First-principles data

Q: What does PET-OMAD-S (machine-learned potential) give for As substituting for Se (site 1 of 4) in Pb7S3Se4 in Cm (1 in 12)?
A: The substitution energy is 1.21 eV.

Q: What does r2SCAN give for La2Ir2RuNi in C2/m?
A: The volumetric mass density is 12.45 g cm⁻³, the mean nearest-neighbor separation is 2.788 Å, the a-axis lattice constant is 9.045 Å, the cell length b is 5.485 Å, the c is 5.328 Å and the conventional unit-cell parameter β is 124.0 °.

Task: estimate the MACE-MPA-0 (machine-learned potential) result for a neutral interstitial C atom in InAuCuBi intermetallic in P3m1 (36-atom simulation cell, with respect to the elemental phases).
Answer: formation energy 3.43 eV

Q: What does r2SCAN+rVV10 give for a substitutional Al impurity at the Ag site (site 2 of 2) in Ag₃PSe₄ in Pmn2₁ (site fraction 1/12)?
A: The substitution energy is -0.56 eV.